Computed values

Within HSE06 hybrid DFT, a sheet of Pb2CrWTe6 (remark: doubtful: this k-mesh is coarse for a metal) is found to have an E_vac − E_F of 4.81 eV.
Sr3HfTi2O9 (space group Cmmm) (-1% biaxial strain in the (001) plane) was studied in GGA-PBEsol, where its volume equals 12.3 Å³/atom.